Calculated properties

Within r2SCAN+U, Mg4NiO5 (I4/m) is found to have an E_f of -2.69 eV per atom.
CoSnO4 (Pbcn) was studied in r2SCAN+U, where its E_f equals -1.39 eV per atom.
Zr3Mo2Co2Si2 (P21/m) was studied in r2SCAN meta-GGA, where its E_f equals -0.45 eV per atom.
Within r2SCAN+rVV10, Ta3Te5 (P21/m) is found to have an E_f of -0.39 eV per atom.
YMoSe3 (P-1) was studied in r2SCAN+rVV10, where its E_f equals -1.34 eV per atom.
Within r2SCAN+U, Y2NiSiO6 (P21/c) is found to have an E_f of -3.17 eV per atom.
Within r2SCAN+rVV10, Ta3Bi5 (P4/mmm) is found to have an E_f of 0.08 eV per atom.
SiB20P20 (P1) was studied in r2SCAN meta-GGA, where its E_f equals -0.45 eV per atom.